Calculated properties

r2SCAN molecular dynamics predicts that one impact of a neutral 25 eV Xe atom on single-layer MoS2 nanosheet (normal incidence, aimed 0.1 Å from the highest Mo atom, path passing 1.77 Å from one top S and 1.80 Å from another, slab at 0 K, depth below the host's highest atom (negative above)) (remark: one trajectory, not a mean) has a projectile depth in the 111.6 fs snapshot of -0.34 Å, a projectile depth in the 196.6 fs snapshot of -0.73 Å, a projectile depth in the 230.5 fs snapshot of -1.36 Å, a projectile depth in the 255.4 fs snapshot of -2.00 Å and a projectile depth in the 303.7 fs snapshot of -3.32 Å.

r2SCAN molecular dynamics predicts that one impact of a neutral 25 eV Xe atom on a-SiO2 surface with 4.1 Si-CH3 moieties per nm² (normal impact, aimed 0.1 Å from the top Si atom, perpendicular distances of the path 1.28 Å to H 1.7 Å above the top and 1.40 Å to C 0.8 Å above the top, slab temperature 0 K, depth zero at the host's highest atom, positive into the slab, negative above) (remark: one trajectory, not a mean; a learned potential made the glass) has a projectile depth in the 1.3 fs snapshot of -4.80 Å, a projectile depth in the 11.8 fs snapshot of -4.16 Å, a projectile depth in the 22.3 fs snapshot of -3.53 Å, a projectile depth in the 32.8 fs snapshot of -2.90 Å, a projectile depth in the 44.8 fs snapshot of -2.23 Å and a projectile depth in the 56.8 fs snapshot of -1.61 Å.

r2SCAN molecular dynamics gives one impact of a neutral 50 eV Ar atom on bare Si0.5Ge0.5(100), with buckled dimers (p(2×2)) (incident along the normal, aimed at a point 0.1 Å from the highest Si atom, on a line that passes 0.10 Å from Si 0.9 Å below the top and 1.97 Å from Ge 3.1 Å below the top, slab at 0 K, depths below the host's highest atom, negative above it) (remark: the slab is thin for this impact; one trajectory, not a mean) a projectile depth in the 31.1 fs snapshot of 0.14 Å, a projectile depth in the 55.5 fs snapshot of 0.35 Å, a projectile depth in the 109.6 fs snapshot of -0.03 Å, a projectile depth in the 160.9 fs snapshot of -0.70 Å, a projectile depth in the 228.9 fs snapshot of -1.93 Å and a projectile depth in the 288.9 fs snapshot of -3.20 Å.

r2SCAN molecular dynamics predicts that one impact of a neutral 35 eV Ar atom on Mo(110) surface with θ_O = 0.5 ML in threefold hollow sites and (2×1) order (incident normally, aim point 0.1 Å from the uppermost atom, O, path passing O 1.1 Å above the top at 0.10 Å and Mo at the top at 1.65 Å, slab at 0 K, depth is distance below the host's highest atom, negative above it) (remark: one trajectory, not a mean) has a projectile depth in the 73.2 fs snapshot of -2.02 Å, a projectile depth in the 91.4 fs snapshot of -2.65 Å, a projectile depth in the 109.5 fs snapshot of -3.29 Å and a projectile depth in the 127.5 fs snapshot of -3.92 Å.